DFT results

rev-vdW-DF2 gives the reaction SiBr* → Br* + Si* on Si-terminated Mo3Si(110) (remark: not checked against measurements) a ΔrE for separately adsorbed species of -0.27 eV.

HSE06-D3(BJ)//r²SCAN+rVV10 gives the reaction Ga(CH3)3(g) → Ga(CH3)2* + CH3* (dissociative adsorption) at the two atoms of one dimer (bare Si and bare Si) on otherwise H-covered Si(001)-2×1 (2.36 nm² cell) (remark: not checked against measurements) a reaction energy relative to the separated reactants of -3.06 eV.

r²SCAN+rVV10 gives the etch step (*N)3Si(NH2) + HF(g) + HF(g) → (*N)2SiF(NH2) + *NH + HF(g) (HF breaking the Si-N back bond, with a second HF as the proton's relay) on β-Si3N4(10-10) with 4.5 NH2 and 4.5 NH per nm² (1.32 nm² cell) (remark: not checked against measurements) a net energy change from isolated reactants to isolated products of -0.52 eV, a rxn energy (sep. reactants → sep. products, best site found) of -0.85 eV and an adsorbed product complex energy with respect to the isolated reactants of -1.48 eV.

ωB97M-V//r²SCAN+rVV10 predicts that the reaction O-H* + HfCl4 → O-HfCl3* + HCl at a full inhibitor layer of butyltrihydroxysilane (bound by Si(nBu)(OH)3 + H* → SiC4H11O2* + H2O; 2.8 per nm²), less one molecule per cell, on amorphous SiO2 with 4.1 OH per nm² (1.45 nm² cell) (remark: not checked against measurements; one patch of a glass that a learned potential made; the slab has a lower form) has an E(adsorbed products) − E(separated reactants) of -1.53 eV and an E(separated products) − E(separated reactants) of -1.19 eV.

optB88-vdW//rev-vdW-DF2 predicts that the surface reaction CH3CCH3(ads) → CH3CCH2(ads) + H(ads) on C49-TiSi2(021) with Si termination (lattice parameters a < c < b) (remark: not checked against measurements) has a ΔrE for separately adsorbed species of -0.25 eV.

r²SCAN+rVV10 gives the reaction MoOF4 → MoF4* + O* at a full inhibitor layer of acetylacetone (enol) (bound by Hacac → C5H7O2* + ½ H2; 3.3 per nm²) on bare Mo(110) (1.54 nm² cell) (remark: not checked against measurements) an E(adsorbed products) − E(separated reactants) of -0.43 eV.

r²SCAN+rVV10//rev-vdW-DF2 gives the formation of 2 CH3CC* from CH3C(C)C(C)CH3* on the Ru/Si termination of CsCl-type RuSi(110) (remark: not checked against measurements) a ΔrE for separately adsorbed species of 0.96 eV.

optB88-vdW//rev-vdW-DF2 gives the reaction Ir(acac)(CO)2* → Ir(acac)(CO)* + CO* on Si-terminated IrSi(011) (axes b < a < c) (acac: acetylacetonate) (remark: this method puts whole depositions too far uphill) a ΔrE for separately adsorbed species of -0.87 eV.